At the HSE06+D3 level, Y₂H₂ClI₃ (P3m1, No. 156) shows a calculated band gap Eg of 4.0 eV.
Measurements on KTa0.5Nb0.5O3 (alloy) find a band gap of 3.6 eV. According to hybrid DFT (HSE06), ordered KTa₀.₅Nb₀.₅O₃ (R3m, No. 160) (SL with (m, n) = (2, 2)) has a calculated band gap Eg of 3.6 eV.